Computed values

r2SCAN meta-GGA gives an interstitial Ir atom in organosilicate glass (SiCOH) with CH3:Si = 1:1 (most stable site in each amorphous cell, cell-averaged) (remark: not checked against measurements; the glass is a bond-switching model; inside a band) a (2+/+) CTL above the VBM of -0.57 eV.

DD-r²SCAN predicts that C on the La site in hexagonal lanthanum(III) oxide (spin magnetic moments of 1 and 0 μB in charge states -4 and -5, respectively) (remark: the same atoms are lower as another defect; an unsure charge correction) has a (4-/5-) CTL above the VBM of 4.92 eV and a (4-/5-) CTL below the CBM of 1.11 eV.

HSE06 hybrid DFT predicts that Hf on the Al site complexed with C on the O site in corundum (aluminium oxide) (ground-state configuration in each charge state) (remark: not checked against measurements) has a (+/0) CTL above the VBM of 2.96 eV, a shift per unit pressure of the (+1/0) defect level measured from the valence band edge, ET − EV of 3 meV/GPa and a d(EC − ET)/dp, +1/0 level of 49 meV/GPa.

DD-RSH-CAM gives Re on Mg's site in MgZn7Se8 (F-43m) (an ordered alloy) (remark: spin-orbit coupling matters here, and is left out; less sure for a partly filled d or f shell; a charge may not be stable) a (3+/2+) CTL above the VBM of 0.26 eV and a (3+/2+) CTL below the CBM of 2.94 eV.

HISS gives the H interstitial complexed with N on the O site in α-quartz silicon dioxide (P3₂21) (spin magnetic moments of 1 and 0 μB in charge states +1 and 0, respectively) (remark: this method missed its lab check) a (+/0) CTL above the VBM of 1.87 eV and a (+/0) CTL below the CBM of 7.11 eV.

HSE06 hybrid DFT gives an O vacancy complexed with Ca on the Hf site in m-hafnium dioxide (at the O site with 3 Hf neighbors (average distance 2.08 Å), spin moment 0 μB in the 0 charge state and 1 μB in the -1 charge state, with the -1 charge state in a metastable structure) a (0/-) CTL above the VBM of 4.37 eV and a (0/-) CTL below the CBM of 1.35 eV.

DD-r²SCAN gives Zn on the Zr site in baddeleyite (zirconium oxide) (spin magnetic moments of 0 and 1 μB in charge states 0 and -1, respectively) (remark: one charge is never the lowest (negative U)) a (0/-) CTL above the VBM of 1.93 eV and a (0/-) CTL below the CBM of 4.08 eV.

DD-r²SCAN gives the H interstitial complexed with Si at a substitutional site in diamond (carbon) (total magnetization (μB): 1 for q = 0, 0 for q = -1, metastable minimum for q = -1) (remark: the pair isn't bound at some charges) a (0/-) CTL above the VBM of 3.98 eV and a (0/-) CTL below the CBM of 1.60 eV.

HSE06 hybrid DFT gives Re on the Ga site in Ga₇AlAs₈ (F4̄3m) (ordered alloy, Wyckoff position 4a, coordinated by 4 As at an average distance of 2.46 Å) (remark: spin-orbit coupling matters here, and is left out; less sure for a partly filled d or f shell) a (+/0) CTL above the VBM of 0.31 eV and a (+/0) CTL below the CBM of 1.17 eV.

DD-r²SCAN predicts that Bi on the Sn site in rutile stannic oxide (P4₂/mnm) (ground-state configuration in each charge state) (remark: not checked against measurements) has a (+/0) CTL above the VBM of 3.16 eV, a shift per unit pressure of the (+1/0) defect level measured from the valence band edge, ET − EV of 38 meV/GPa and a d(EC − ET)/dp, +1/0 level of 15 meV/GPa.

DD-r²SCAN predicts that S on the N site complexed with Li on the Ga site in wurtzite gallium(III) nitride (P6₃mc) (spin magnetic moments of 1 and 0 μB in charge states 0 and -1, respectively) has a (0/-) CTL above the VBM of 1.09 eV and a (0/-) CTL below the CBM of 2.60 eV.

r²SCAN with HSE06 band edges + a polaron self-interaction correction predicts that Li on the Si site in silicon carbodiimide nitride (Aea2) (remark: an unsure finite-size correction; the host's gap may be too narrow) has a (2-/3-) CTL above the VBM of 3.41 eV and a (2-/3-) CTL below the CBM of 2.36 eV.

dielectric-dependent range-separated hybrid r²SCAN gives Li interstitial inside the layer of free-standing monolayer 2H-MoTe₂ (remark: the same atoms are lower as another defect; a charge is only barely stable; such values missed their lab check) a (+/0) CTL above the VBM of 0.11 eV, a (+/0) CTL below the CBM of 1.79 eV and an ε(+1/0) − E_vac of -5.29 eV.

r²SCAN with HSE06 band edges gives Fe on the Al site in rhombohedral perovskite lanthanum aluminum oxide (remark: less sure for a partly filled d or f shell; r2SCAN misplaces the host's 4f levels; a charge may not be stable; the host's gap may be too narrow; this method missed its lab check) a (2+/+) CTL above the VBM of 1.42 eV, a (2+/+) CTL below the CBM of 3.90 eV, a (+/0) CTL above the VBM of 1.64 eV and a (+/0) CTL below the CBM of 3.68 eV.

HSE06 hybrid DFT gives a C vacancy complexed with S on the C site in 4H-silicon carbide (hk configuration on C sites, total magnetic moment 1 μ_B for q = +3 and 0 μ_B for q = +2) (remark: the pair isn't bound at some charges) a (3+/2+) CTL above the VBM of 0.58 eV and a (3+/2+) CTL below the CBM of 2.56 eV.

DD-RSH-CAM gives Mn on Li's site in ferroelectric LiNbO3 (R3c) (remark: less sure for a partly filled d or f shell; this method missed its lab check) a (3+/2+) CTL above the VBM of 2.16 eV, a (3+/2+) CTL below the CBM of 4.03 eV, a (2+/+) CTL above the VBM of 2.83 eV and a (2+/+) CTL below the CBM of 3.36 eV.